Simulation summary

| compound | space group | case | theory | result |
|---|---|---|---|---|
| Pb3S4Sn | R-3m | (0001) in-plane biaxial strain of +2.4%, no out-of-plane cell relaxation | PBEsol | strain energy 11.34 meV atom⁻¹; mean biaxial stress (tension positive) 2.871 GPa |
| rock-salt OZn | Fm-3m | shear strain of +3.6% between the [110] and [001] directions | MACE-MPA-0+D3(BJ) (machine-learned potential) | strain energy 3.595 meV atom⁻¹; τ_shear 3.202 GPa |
| AlGa3N4 | P-43m | (001)-plane biaxial strain: +2.4% | PET-OMat-S (machine-learned potential) | strain energy 10.48 meV atom⁻¹; mean biaxial stress (tension positive) 5.978 GPa |
| CdK2S4Sn | I-42m | (110)-plane biaxial strain: +0.5% | LDA | strain energy 0.265 meV atom⁻¹; mean biaxial stress (tension positive) 0.358 GPa |